Simulation summary

| formula | space group | functional | remark | energy of mixing from Sn3Se4 and Pb3Se4 in the R-3m structure [meV/atom] |
|---|---|---|---|---|
| SnPb<sub>5</sub>Se<sub>8</sub> | C2/m | MACE-MPA-0 (machine-learned potential) | doubtful: it includes the strain energy of another functional's geometry | 10.49 |
| SnPb<sub>2</sub>Se<sub>4</sub> | Cm | LDA | doubtful: it includes the strain energy of another functional's geometry | 17.99 |